Simulation summary

r2SCAN run on intermetallic MgBeGa (201) (Pnma) finished: vacuum work function = 4.0 eV
r2SCAN run on AgInSnSe2S2 (001) (Imma) (remark: may be polar) finished: surface formation energy = 0.5 J/m^2
r2SCAN run on intermetallic Pr5Pt2Bi (I4/mcm) finished: E_f = -0.9 eV/atom
r2SCAN+rVV10 run on RbK2NaMg6Sn2O12 (C2/m) finished: volumetric mass density = 4.53 g/cc, decomposition energy ΔEd (compound minus competing phases) = 61 meV per atom, E_coh = 4.72 eV/atom
r2SCAN+rVV10 run on barium neodymium nitride (Ba2NdN2) (Immm) finished: V/N = 25 Å3/atom
r2SCAN run on Zr2Ti2N3 (C2/m) finished: volumetric mass density = 6.17 g/cc, decomposition energy ΔEd (compound minus competing phases) = -19 meV per atom, E_coh = 6.78 eV/atom, density of states at the Fermi level = 0.47 per eV per atom
r2SCAN run on copper cadmium hafnium sulfide (Cu2CdHfS4) (I-4) finished: calculated energy band gap = 1.5 eV
r2SCAN run on sodium chromium oxide (Na2CrO3) (Cc) finished: E_f = -2.0 eV/atom